First-principles data

IrCuAl2 [Cmme, No. 67], -1.6% uniaxial strain along [010] / LDA / density of states within about 0.2 eV of the Fermi level: 0.087 states/eV per atom
AlRu2MoN4 [P3m1, No. 156] / r2SCAN+rVV10 / density of states within about 0.2 eV of the Fermi level: 0.428 states/eV per atom
V2CSb [P6_3/mmc, No. 194], +1.5% biaxial strain in the (0001) plane / PBEsol / density of states within about 0.2 eV of the Fermi level: 0.986 states/eV per atom / energy relative to the unstrained cell: 5.187 meV/atom / mean in-plane stress, positive in tension: 4.441 GPa
CoNiCu6 [Cmmm] / HSE06 / density of states within about 0.2 eV of the Fermi level: 0.237 states/eV per atom / spin polarisation near the Fermi level: -2.88 % / largest spin moment on one atom: 2.195 μB
VPd7Ge2 [I4/mmm, No. 139] / PBEsol / density of states within about 0.2 eV of the Fermi level: 0.582 states/eV per atom / spin polarisation near the Fermi level: 48.80 % / largest spin moment on one atom: 1.239 μB
Ti3Pb [I4/mmm, No. 139] / r2SCAN / density of states within about 0.2 eV of the Fermi level: 1.154 states/eV per atom / mean Fermi velocity: 2.424 10⁵ m/s
SnTe2 [P6_3mc, No. 186] / HSE06+D3(BJ) / density of states within about 0.2 eV of the Fermi level: 0.210 states/eV per atom
OsFeNi4 [Pmmm] / PBEsol / density of states within about 0.2 eV of the Fermi level: 0.909 states/eV per atom / spin polarisation near the Fermi level: 2.21 % / largest spin moment on one atom: 2.703 μB
NdAuAl [P-62m, No. 189], on the lattice of NdCuAl / r2SCAN (remark: doubtful) / density of states within about 0.2 eV of the Fermi level: 0.834 states/eV per atom
CSe2 [P6_3/mmc, No. 194] / TPSS / density of states within about 0.2 eV of the Fermi level: 0.588 states/eV per atom
Sc2RuCu [Fm-3m, No. 225] / vdW-DF2 / density of states within about 0.2 eV of the Fermi level: 0.570 states/eV per atom / mean Fermi velocity: 5.219 10⁵ m/s
β-Nb2C [P-31m], +1.12% shear strain between [11-20] and [1-100] / PBEsol / density of states within about 0.2 eV of the Fermi level: 0.437 states/eV per atom / energy relative to the unstrained cell: 0.718 meV/atom / shear stress: 1.461 GPa